Computed values

the aqueous cleavage of the Ge-Ge bond of GeH2(GeH3)-GeH3 (a cluster model of germanium) by water, 4 further explicit waters, in pure water, direct path with no adduct by ωB97M-V/C-PCM//B3LYP-D4 (remark: this method missed its lab check; in ωB97M-V/SMD it lies below a neighboring minimum, so is no barrier from that side) => relative Gibbs energy of TS2 (hydrogen transfer, 25 °C, separated reactants as zero) 173.9 kJ/mol
aqueous cleavage of the Si-Ge bond of Si(OH)2-Ge on an edge of a ten-atom cage cut from silicon and capped with H, as on a (100) face, with Si elsewhere (a cluster model of SiGe) by OH⁻, associative pathway, 3 additional explicit waters, etchant concentration 1 mol/L by PBE0-D3(BJ)/SMD//B3LYP-D4 (remark: this method missed its lab check; in ωB97M-V/SMD it lies below a neighboring minimum, so is no barrier from that side) => Gibbs energy at 25 °C of the second transition state, where the silicon–germanium bond breaks, referenced to infinitely separated reactants -1.7 kJ/mol
the aqueous oxidation of the Ge-Si bond of GeH(OH)2-SiH3 (a cluster model of SiGe) by H2O2, 3 further explicit waters, etchant at 1 mol/L, multistep oxidation by ωB97M-V/SMD//B3LYP-D4 (remark: this method missed its lab check; in ωB97M-V/SMD it lies below a neighboring minimum, so is no barrier from that side) => Gibbs energy at 25 °C of the second transition state, where the germanium–silicon bond breaks, referenced to infinitely separated reactants 73.3 kJ/mol
cleavage of the Sn–O bond by HF in water for the Sn(OH)-OSnOH cluster model of SnO, 3 extra explicit H2O, [etchant] = 1 M, incoming ligand coordinates to the metal first by ωB97M-V/C-PCM//B3LYP-D4 (remark: this method missed its lab check; no saddle was found, so a constrained structure stands in for it; includes the metal's uptake of water; the metal may hold too few waters; forms with a further bridge, which can be much lower, were left out) => Gibbs energy at 25 °C of the second transition state, where the tin–oxygen bond breaks, referenced to infinitely separated reactants -96.4 kJ/mol